First-principles data

ordered TaW0.5Mo0.5C2 (P3m1), on the lattice of Ta2WMoN4 by DFT (LDA) -> density of states N(E) averaged over approximately E_F ± 0.2 eV 0.603 states/eV per atom
STe5Ti3 (P3m1), on the lattice of Hf3STe5 by rVV10 -> density of states N(E) averaged over approximately E_F ± 0.2 eV 0.671 states/eV per atom
LaScPtSi2 (lanthanum scandium platinum silicide) (I-4m2) by r²SCAN-L -> density of states N(E) averaged over approximately E_F ± 0.2 eV 0.301 states/eV per atom
La2TiNbGe2 (lanthanum titanium niobium germanide) (P-4m2), -1% biaxial strain in the (001) plane by DFT-PBEsol -> density of states N(E) averaged over approximately E_F ± 0.2 eV 1.026 states/eV per atom, strain energy per atom 1.545 meV per atom, average in-plane stress (tensile positive) -1.339 GPa